At the r2SCAN meta-GGA level, Br substituting for O in NiO [Fm-3m] (1 in 16) (remark: not the ground state) shows a unit-cell edge length a of 4.263 angstrom, an average distance from the dopant site to its 6 nearest neighbors of 2.317 angstrom and a volume change per atom of 5.441 %. According to DFT (PBEsol), S replacing Te in a sheet of ScTeI (substituted fraction x = 1/12) (remark: doubtful) has an EA of 4.51 eV. According to MACE-MPA-0 (machine-learned potential), trigonal RuSrBa2Sb2O6 [P-3m1, trigonal] has a cell volume per atom of 17.4 A^3/atom. According to HSE06 hybrid DFT, the (110) surface of LaYRuPd [F-43m] (7.4 Å film) (remark: doubtful: it includes the strain energy of another functional's geometry) has a surface energy γ of 1.11 J/m^2. According to DFT (PBEsol), a (110) slab of tetragonal Cu4Au [I4/m, tetragonal] (film 8.3 angstroms in thickness) has a workfunction of 4.47 eV. At the DFT (PBEsol) level, hexagonal PdSrAs [P6_3/mmc, hexagonal] shows a density of states within about 0.2 eV of the Fermi energy of 0.712 states/eV per atom. At the r2SCAN meta-GGA level, In replacing Ir in hexagonal Ir3RuLa2 [P6_3/mmc, hexagonal] (doped with 5.56% indium) shows a density of states within about 0.4 eV of the Fermi energy of 0.653 states/eV per atom. According to r2SCAN+D3(BJ)-ATM, a neutral Ta-on-Al antisite in Ta3AlB8 [P6/mmm] (48-atom cell) has a density of states within about 0.4 eV of the Fermi energy of 0.249 states/eV per atom.